rev-vdW-DF2 gives AlH2(acac) adsorbed on Al-terminated θ-CuAl2(001) (acac: acetylacetonate) (remark: this method missed its lab check on binding energies; the surface itself rearranges) a free energy of adsorption with harmonic vibrational contributions at 200 °C and 10 Pa of -0.69 eV, a free energy of adsorption with harmonic vibrational contributions at 300 °C and 10 Pa of -0.37 eV and a free energy of adsorption with harmonic vibrational contributions at 400 °C and 10 Pa of -0.05 eV.
transition-state theory on HSE06-D3(BJ)//r2SCAN+rVV10 with a CCSD(T) cluster correction predicts that the etch step H2O2(g) → H2O (near the surface, with no covalent bond to it) + O (on the site's own Si and its neighbour Si), with the surface's Si-Si (the named bond) parted (the first reaction of H2O2 near the Si-Si dimer bond of (*O)(*Si)(*SiH)SiH; O inserted in one of its back bonds) on Si(100)-(2×1):H with one H on each dimer atom (1.18 nm² cell) (remark: r2SCAN+rVV10 missed its lab check on barriers; another bond may react more easily) has a base-10 logarithm of the forward rate per unoccupied site in s⁻¹, from the gas at 1 Torr, 25 °C of -8.4, a base-10 logarithm of the forward rate per unoccupied site in s⁻¹, from the gas at 1 Torr, 250 °C of -3.8, a base-10 logarithm of the forward rate per unoccupied site in s⁻¹, from the gas at 1 Torr, 600 °C of -1.2, a log10 of the rate constant (s⁻¹) from the adsorbed state at 25 °C of -2.7, a log10 of the rate constant (s⁻¹) from the adsorbed state at 250 °C of 3.7 and a log10 of the rate constant (s⁻¹) from the adsorbed state at 600 °C of 7.1.
hybrid DFT (HSE06) predicts that hydrogen interstitial near the heterointerface of an amorphous HfO2 film on amorphous InGaZn4O7 (1.1 Å into the amorphous HfO2 from interface 1, bonded to 1 O at charge +1, bonded to 1 Hf + 1 Zn at charge -1) (remark: one site in one model; shallow levels aren't counted) has a q for E_VBM ≤ E_F ≤ E_CBM in a-InGaZn4O7 of 1 e.
r2SCAN+rVV10 predicts that the reaction SiH2Cl2(g) → SiH2Cl* + Cl* (dissociative adsorption) at the two atoms of one dimer (bare Si and bare Si) on H-passivated Si(001)-2×1, except at the reaction site, with a single subsurface Sn atom just below that site (2.36 nm² cell) (remark: this method missed its lab check on barriers) has an activation energy from the adsorbed state of 0.06 eV, a transition-state energy relative to the separated reactants of -0.34 eV, a reverse barrier height E_b,rev of 2.02 eV and an overall barrier height, largest energy difference between any state and a later, higher one of 0.06 eV.
optB88-vdW//r2SCAN+rVV10 predicts that an inhibitor layer of butanal (bound by butanal → C4H7O* + ½ H2) on bare platinum(111) (1.67 nm² cell) (remark: r2SCAN+rVV10 missed its lab check on layers' densities and losses) has a full-layer coverage, until sites run out or further molecules gain over 0.9 eV less than the first of 5.4 molecules per nm².
ωB97M-V/SMD//B3LYP-D4 predicts that the first intermediate in the aqueous cleavage of the Zr-O bond of Zr(OH)3-OSi(OH)3 (a cluster model of a silicate of Zr) by HF2⁻ (3 further explicit waters, etchant at 1 mol/L, a path on which the metal first binds the new group; at this point: with the bond whole and a new group other than water on the metal) has a bond order (Wiberg) of the Zr–O linkage to the departing fragment of 0.73, a partial charge on the central Zr from IAO population analysis of 1.77 e, a q_IAO(leaving O) of -0.97 e and a WBI of the newly formed Zr–F bond of 0.62.
DFT (r2SCAN) predicts that N migration by the interstitial mechanism in RhSi in Pnma (at the highest saddle for diffusion in three dimensions, N next to 2 Si and 2 Rh) (remark: rough, from a coarse k-mesh) has a relaxation volume of 8.8 Å3.
HSE06 ΔSCF on r2SCAN+rVV10 geometries gives a surface O atom (bonded to H and Hf, and to Si of the adsorbate; donating an H bond to O; 0.4 Å above the adsorbate-free surface's top heavy atom) beside reacted SiMe3(OMe) (split into C3H9Si (on O) and CH3O (on Hf)) on hydroxylated monoclinic HfO2(-111), with 2.3 terminal OH and 2.3 bridging OH per nm² (coverage 0.76 per nm²) (remark: its lab check passed, but had no case like this; other products may be lower) an O 1s binding energy (referenced to the vacuum level of the adsorbate-free surface, calibrated to one measured line) of 537.45 eV and an O 1s relative binding energy (substrate line set to zero) of 2.26 eV.
B2GP-PLYP-D3(BJ)//ωB97X-D3(BJ) predicts that the SnFBr2 + Br⁻ channel of DEA to gaseous SnFBr3 (remark: not checked against measurements) has a thermodynamic threshold energy at 0 K of -0.27 eV.
optB88-vdW//rev-vdW-DF2 gives the elementary step SiClN(C(CH3)(NCH3))(CH3)* → SiCl* + Me-amd* on NiSi(111) with mixed Ni/Si termination (Me-amd: N,N'-dimethylacetamidinate) (remark: the same calculation in rev-vdW-DF2 missed its lab check; no saddle, as the path falls straight to the products) a peak energy of the proposed reaction pathway with respect to the adsorbed reactant of 0.10 eV.
r2SCAN+rVV10 predicts that W(NtBu)2(NMe2)2 adsorbed on β-Si3N4(0001) with 6.0 OH and 6.0 NH per nm² (coverage 0.67 per nm², intact) (remark: the surface is metastable, as it has a lower form) has an E_def,surf of 0.48 eV, an adsorbate deformation energy of 0.38 eV, an adsorbate-surface interaction energy E_int at the adsorbed geometry of -1.91 eV and an E_ads,nl (nonlocal dispersion part of the adsorption energy) of -0.71 eV.
ωB97X-D3(BJ) predicts that gaseous Ir(allyl)⁺ (doublet, cation of: (allyl)iridium) has an E_ZPE of 1.951 eV.
transition-state theory on r2SCAN+rVV10 gives MoO2Cl2 adsorbed on a full inhibitor layer of butanoic acid (bound by nPrCOOH + OH* → C4H7O2* + H2O; 3.4 per nm²) on amorphous SiO2 with 4.1 OH/nm² (1.45 nm² cell) (remark: not checked against measurements; one patch of a glass that a learned potential made; the slab has a lower form; with estimated vibrations) an E_a(molecular desorption, 400 °C) in the Arrhenius rate law of 0.77 eV, a base-10 logarithm of the Arrhenius A factor for non-dissociative desorption in s⁻¹ at 400 °C of 17.9, a log10 of the rate constant for non-dissociative desorption in s⁻¹ at 250 °C of 10.5, a log10 of the rate constant for non-dissociative desorption in s⁻¹ at 400 °C of 12.2 and a log10 of the rate constant for non-dissociative desorption in s⁻¹ at 550 °C of 13.2.
rev-vdW-DF2 predicts that Ru(dmbd)(CO)3 adsorbed on Ru/Si-terminated CsCl-type RuSi(110) (dmbd: 2,3-dimethylbutadiene) has a largest Ru-C bond length inside the adsorbate of 2.24 Å, a length of the longest C-C bond within the adsorbed species of 1.50 Å and a C-O bond length of the adsorbed species of 1.15 Å.
r2SCAN+rVV10 gives the etch step *TaOF2 + *F → TaOF3(g) (the Ta is an adatom, and takes F from the terrace) on F-covered Ta(110) (3.3 F atoms per nm² on the terrace) (1.23 nm² cell) (remark: not checked against measurements) an E_rxn to the isolated products of 4.03 eV, a ΔE_rxn (to adsorbed products) of 0.63 eV, a reaction energy of the product desorption step of 3.40 eV, an E_rxn to the adsorbed product (lowest-energy configuration found) of 0.26 eV and a desorption energy of the gaseous product relative to its most stable adsorbed state found of 3.77 eV.
r2SCAN + T-matrix and Boltzmann transport predicts that As on N's site in wurtzite AlN in P63mc (charge +2, 2 unpaired electrons, no free-carrier scattering, averaged over directions) (remark: this method missed its lab check on dopants that give free carriers; the defect's scattering is probably a little low; leaves out scattering by the defect's spin or reorientation; rough, as its electronic state depends on the k-points) has a defect concentration n_d that lowers κ_L by 10% at 300 K of 1.2e+18 cm⁻³ and a defect concentration n_d that lowers κ_L by 50% at 300 K of 2.2e+19 cm⁻³.